First-principles data

Q: What does DFT-r2SCAN give for a regular Si-Si bond with added F near the interface of SiO2 on Si0.75Ge0.25(001) strained to Si (1.5 Å into the Si0.75Ge0.25 from interface 1) (remark: one site in one model; the passivant doesn't stay bonded at the defect; the defect moves or rebonds away from this site; its depth differs with its charge; not checked against measurements)?
A: The binding energy (positive if bound) relative to a free F atom (charge 0 before and after) is 4.62 eV, the binding energy (positive if bound) relative to a free F atom (Fermi level at the VBM of Si0.75Ge0.25) is 4.62 eV, the binding energy (positive if bound) relative to a free F atom (Fermi level at mid-gap of Si0.75Ge0.25) is 4.62 eV and the binding energy (positive if bound) relative to a free F atom (Fermi level at the CBM of Si0.75Ge0.25) is 4.74 eV.

Q: What does DFT-r2SCAN give for an O atom (bonded to 2 In and 1 Ga; to 3 In and 1 Ga without the defect; 2.70 Å from the defect) at two interstitial H from a split H2 (charge 0; as one H on metal and a hydroxyl; the metals nearest to either H are In at 1.7 Å, Ga at 2.5 Å, In at 2.7 Å, In at 2.8 Å and In at 3.0 Å) in amorphous In-Ga oxide (In:Ga = 2:1) (remark: such values missed their lab check; a learned potential made the glass)?
A: The quadrupole coupling C_Q of ¹⁷O is 3.48 MHz and the field-gradient asymmetry η is 0.54.